Q: What does PBEsol give for a slab model of the (001) surface of Al₂Si₂O₇ (film thickness ~9 Å, plane indexed on the ordered lattice, Sc replacing the outermost Al atoms)?
A: The average nearest-neighbor distance ⟨d_NN⟩ is 1.659 Å, the separation of the outermost nuclei along the surface normal is 8.269 Å and the nearest-neighbour distance from a substitution site to the rest of the slab is 1.846 Å.

Q: What does PBEsol give for the (001) surface of TiTa2Si6 (space group C222) (13.1 Å film)?
A: The average nearest-neighbor distance ⟨d_NN⟩ is 2.563 Å, the separation of the film's two opposite outermost atomic planes is 11.02 Å and the smallest interatomic separation is 2.537 Å.

Q: What does PBEsol give for a (112̄0)-oriented surface of MgBi (space group P6̄m2, #187) (thickness t = 7.3 Å)?
A: The average nearest-neighbor distance ⟨d_NN⟩ is 3.045 Å, the separation of the film's two opposite outermost atomic planes is 5.849 Å and the smallest interatomic separation is 3.010 Å.

Q: What does PBEsol give for a (112̄0)-oriented surface of PbCdTe₂ (space group R3̄m, #166) (thickness t = 6.6 Å)?
A: The average nearest-neighbor distance ⟨d_NN⟩ is 2.905 Å, the separation of the film's two opposite outermost atomic planes is 4.564 Å and the smallest interatomic separation is 2.784 Å.

Task: estimate the PBEsol result for a (010)-oriented surface of PtCuSn₂ (space group Pnnm, #58) (thickness t = 10.5 Å).
Answer: average nearest-neighbor distance ⟨d_NN⟩ 2.635 Å, separation of the film's two opposite outermost atomic planes 9.172 Å and smallest interatomic separation 2.606 Å

Q: What does PBE give for the (111) surface of Ti (space group Fm-3m) (14.2 Å film)?
A: The average nearest-neighbor distance ⟨d_NN⟩ is 2.824 Å, the separation of the film's two opposite outermost atomic planes is 11.65 Å and the smallest interatomic separation is 2.787 Å.

Task: estimate the rev-vdW-DF2 result for a nanosheet of SnO (tin monoxide) (space group Pbcm, #57) (2 monolayers).
Answer: average nearest-neighbor distance ⟨d_NN⟩ 2.151 Å, separation of the outermost nuclei along the surface normal 8.591 Å and average interlayer spacing 5.918 Å

Task: estimate the PBE result for a (112̄0)-oriented surface of ferroelectric lithium tantalate (thickness t = 7.8 Å).
Answer: average nearest-neighbor distance ⟨d_NN⟩ 1.906 Å, separation of the film's two opposite outermost atomic planes 7.960 Å and smallest interatomic separation 1.796 Å

Q: What does PBE give for a (100)-oriented surface of Rh₃Ni₂ (space group C2/m, #12) (thickness t = 11.3 Å)?
A: The average nearest-neighbor distance ⟨d_NN⟩ is 2.547 Å, the separation of the film's two opposite outermost atomic planes is 10.21 Å and the smallest interatomic separation is 2.506 Å.

Task: estimate the PBE result for a (100)-oriented surface of TiPtSiGe (space group Pmn2₁, #31) (thickness t = 7.2 Å).
Answer: average nearest-neighbor distance ⟨d_NN⟩ 2.511 Å, separation of the film's two opposite outermost atomic planes 5.788 Å and smallest interatomic separation 2.478 Å

Q: What does PBE give for a (001)-oriented surface of PtCu₂Al₂ (space group C2/m, #12) (thickness t = 13.4 Å)?
A: The average nearest-neighbor distance ⟨d_NN⟩ is 2.511 Å, the separation of the film's two opposite outermost atomic planes is 11.82 Å and the smallest interatomic separation is 2.467 Å.

Q: What does PBEsol give for a slab model of the (111) surface of Fe (iron) (roughly 12 Å in thickness, outermost Fe sites occupied by Mo) (remark: doubtful)?
A: The average nearest-neighbor distance ⟨d_NN⟩ is 2.383 Å, the separation of the outermost nuclei along the surface normal is 11.19 Å and the nearest-neighbour distance from a substitution site to the rest of the slab is 2.328 Å.

Task: estimate the PBEsol result for the (001) surface of Na2LiNi3O6 (space group P-1) (12.4 Å film).
Answer: average nearest-neighbor distance ⟨d_NN⟩ 1.952 Å, separation of the film's two opposite outermost atomic planes 10.73 Å and smallest interatomic separation 1.854 Å

Task: estimate the PBE result for a (100)-oriented surface of Ti₅C₂N₃ (space group C2/m, #12) (thickness t = 8.7 Å).
Answer: average nearest-neighbor distance ⟨d_NN⟩ 2.012 Å, separation of the film's two opposite outermost atomic planes 7.600 Å and smallest interatomic separation 1.925 Å

Q: What does PBE give for a (101)-oriented surface of Ca₃Cu₂O₄Cl₂ (space group I4/mmm, #139) (thickness t = 11.4 Å)?
A: The average nearest-neighbor distance ⟨d_NN⟩ is 2.216 Å, the separation of the film's two opposite outermost atomic planes is 11.25 Å and the smallest interatomic separation is 1.906 Å.

Q: What does PBE+D3(BJ) give for a sheet of SnSSe (space group P-3m1) (3 layers)?
A: The average nearest-neighbor distance ⟨d_NN⟩ is 2.642 Å, the separation of the outermost nuclei along the surface normal is 14.91 Å and the average interlayer spacing is 5.916 Å.

Task: estimate the PBE result for a (100)-oriented surface of KLaHf₂O₆ (space group Imm2, #44) (thickness t = 5.9 Å).
Answer: average nearest-neighbor distance ⟨d_NN⟩ 2.088 Å, separation of the film's two opposite outermost atomic planes 4.812 Å and smallest interatomic separation 1.945 Å

Task: estimate the LDA result for a (010)-oriented surface of LuTaO₄ (lutetium tantalate) (space group Pc, #7) (thickness t = 10.1 Å).
Answer: average nearest-neighbor distance ⟨d_NN⟩ 1.956 Å, separation of the film's two opposite outermost atomic planes 9.494 Å and smallest interatomic separation 1.834 Å

Task: estimate the PBE result for the (010) surface of Nb3CN2 (space group Immm) (4.4 Å film).
Answer: average nearest-neighbor distance ⟨d_NN⟩ 2.148 Å, separation of the film's two opposite outermost atomic planes 2.656 Å and smallest interatomic separation 2.121 Å

Q: What does PBEsol give for a (100)-oriented surface of Ag₃Sb (space group Pmmn, #59) (thickness t = 4.8 Å)?
A: The average nearest-neighbor distance ⟨d_NN⟩ is 2.903 Å, the separation of the film's two opposite outermost atomic planes is 2.438 Å and the smallest interatomic separation is 2.880 Å.

Q: What does PBEsol give for the (010) surface of CoPtSi2 (space group Pmc21) (5.9 Å film)?
A: The average nearest-neighbor distance ⟨d_NN⟩ is 2.274 Å, the separation of the film's two opposite outermost atomic planes is 4.644 Å and the smallest interatomic separation is 2.243 Å.

Q: What does PBEsol give for a (100)-oriented surface of PbS₂ (lead(IV) sulfide) (space group I4/mcm, #140) (thickness t = 12.1 Å)?
A: The average nearest-neighbor distance ⟨d_NN⟩ is 2.373 Å, the separation of the film's two opposite outermost atomic planes is 10.37 Å and the smallest interatomic separation is 2.068 Å.

Task: estimate the PBE result for a (110)-oriented surface of zinc blende niobium nitride (thickness t = 6.7 Å).
Answer: average nearest-neighbor distance ⟨d_NN⟩ 1.998 Å, separation of the film's two opposite outermost atomic planes 5.284 Å and smallest interatomic separation 1.944 Å

Task: estimate the PBEsol result for a (100)-oriented surface of ordered Ga₀.₄Al₀.₆Sb (space group C2, #5) (thickness t = 4.8 Å).
Answer: average nearest-neighbor distance ⟨d_NN⟩ 2.770 Å, separation of the film's two opposite outermost atomic planes 4.061 Å and smallest interatomic separation 2.714 Å